First-principles data

compound, system, functional, remark, enthalpy of reaction at 298 K [eV]
reaction ScCp2Cl(g) + 5 Al(CH3)3(g) + 1/2 H2(g) → Al3Sc(s) + AlCp(g) + AlCl(g) + CpH(g) + 15 CH3(g), -, CCSD(T) with measured sublimation enthalpies and rev-vdW-DF2's formation energy of the solid, -, 29.28
reaction Ni(Me-amd)2(g) + Si2H6(g) → NiSi2(s) + 2 HMe-amd(g) + 2 H2(g), "HMe-amd: N,N'-dimethylacetamidine, Me-amd: N,N'-dimethylacetamidinate", ωB97M-V with measured sublimation enthalpies and rev-vdW-DF2's formation energy of the solid, this method missed its lab check, -3.10
reaction 4 Zn(C2H5)2(g) + WOF4(g) → W(s) + 4 Zn(C2H5)F(g) + 7/2 C2H4(g) + CO(g) + 3 H2(g), -, ωB97M(2) with measured sublimation enthalpies, the same calculation in ωB97M-V missed its lab check, 4.19
reaction MoCp2Cl2(g) + 5/4 NH3(g) → Mo(s) + 7/4 CpH(g) + 5/4 HCN(g) + 2 HCl(g), -, ωB97M(2) with measured sublimation enthalpies, the same calculation in ωB97M-V missed its lab check, 3.22
reaction TiI4(g) + 7/3 SiH3CH3(g) → TiSi(s) + 4/3 SiI3CH3(g) + 3 H2(g) + CH4(g), -, ωB97M-V with measured sublimation enthalpies and rev-vdW-DF2's formation energy of the solid, this method missed its lab check, -1.64
reaction Co(tmeda)Cl2(g) + 2/7 (CH3)2NNH2(g) → Co(s) + 6/7 tmeda(g) + 1/7 CH3N(CH3)CHCHN(CH3)CH3(g) + 4/7 HCN(g) + 2 HCl(g), tmeda: tetramethylethylenediamine, ωB97M(2) with measured sublimation enthalpies, the same calculation in ωB97M-V missed its lab check, 2.28
reaction MoBr4(g) + 4 SiH3Cl(g) → MoSi2(s) + SiBr4(g) + SiCl4(g) + 6 H2(g), -, ωB97M(2) with measured sublimation enthalpies and rev-vdW-DF2's formation energy of the solid, the same calculation in ωB97M-V missed its lab check, -4.80
reaction Rh(EtCp)(cod)(g) + 9/2 CH3OH(g) → Rh(s) + 15/2 C2H4(g) + 9/2 HCHO(g), "cod: 1,5-cyclooctadiene", CCSD(T) with measured sublimation enthalpies, -, 6.86